Simulation summary

Calculations on the dissociation of an isolated AsOBr3 molecule into AsBr3 and O⁻ upon capture of a free electron with r²SCAN-D4//ωB97X-D3(BJ) (remark: not checked against measurements) yield a reaction threshold energy from thermochemistry at 0 K of 1.64 eV.
Calculations on F-atom loss on electron ionization of gaseous BFBr2 (products: BBr2⁺ + F + 2 e⁻) with PBE0-D3(BJ)//ωB97X-D3(BJ) (remark: not checked against measurements) yield a reaction threshold energy from thermochemistry at 0 K of 14.05 eV.
Calculations on the GeO + Br⁺ + 2e⁻ channel in the electron ionization of gas-phase GeOBr with r²SCAN-D4//ωB97X-D3(BJ) (remark: not checked against measurements) yield a reaction threshold energy from thermochemistry at 0 K of 13.04 eV.
Calculations on dissociative electron attachment to gas-phase CHF=CH giving H⁻ + C2HF (parent molecule: 2-fluorovinyl radical) with r²SCAN-D4//ωB97X-D3(BJ) (remark: not checked against measurements) yield a reaction threshold energy from thermochemistry at 0 K of 1.64 eV.
With B2GP-PLYP-D3(BJ)//ωB97X-D3(BJ), we obtain for the dissociation of an isolated HfH3Cl molecule into HfH3 and Cl⁻ upon capture of a free electron (remark: not checked against measurements) a reaction threshold energy from thermochemistry at 0 K of 2.13 eV.
With B2GP-PLYP-D3(BJ)//ωB97X-D3(BJ), we obtain for the gas-phase dissociative ionization e⁻ + CoMe(CO)4 → CoMe(CO)3 + CO⁺ + 2 e⁻ (remark: not checked against measurements; a ground state's spin is unsure) a reaction threshold energy from thermochemistry at 0 K of 15.78 eV.
With r²SCAN-D4//ωB97X-D3(BJ), we obtain for the dipolar dissociation (DD) channel e⁻ + TaO(NH2) → [NH2]⁻ + [TaO]⁺ + e⁻ (gas phase) (remark: not checked against measurements) a reaction threshold energy from thermochemistry at 0 K of 11.36 eV.
Calculations on the gas-phase ion-pair formation e⁻ + SiMe2Br → SiMe2⁺ + Br⁻ + e⁻ with ωB97M-V//ωB97X-D3(BJ) (remark: not checked against measurements) yield a reaction threshold energy from thermochemistry at 0 K of 7.44 eV.
With ωB97M-V//ωB97X-D3(BJ), we obtain for the gas-phase dissociative electron attachment e⁻ + HfCp2Cl2 → HfCp2Cl + Cl⁻ (remark: not checked against measurements) a reaction threshold energy from thermochemistry at 0 K of 1.08 eV.
With B2GP-PLYP-D3(BJ)//ωB97X-D3(BJ), we obtain for the gas-phase ion-pair formation e⁻ + Hf(NEt2)4 → Hf(NEt2)3⁺ (rearranged) + NEt2⁻ + e⁻ (remark: not checked against measurements) a reaction threshold energy from thermochemistry at 0 K of 8.07 eV.
With r²SCAN-D4//ωB97X-D3(BJ), we obtain for the gas-phase dissociative ionization e⁻ + AsMe2Ph → AsMe2⁺ + Ph + 2 e⁻ (remark: not checked against measurements) a reaction threshold energy from thermochemistry at 0 K of 10.91 eV.
With B2GP-PLYP-D3(BJ)//ωB97X-D3(BJ), we obtain for the gas-phase ion-pair formation e⁻ + C6F12O → CF3CFC(O)CF2CF3⁻ + CF3⁺ + e⁻ (parent molecule: perfluoro(2-methyl-3-pentanone)) (remark: not checked against measurements) a reaction threshold energy from thermochemistry at 0 K of 8.99 eV.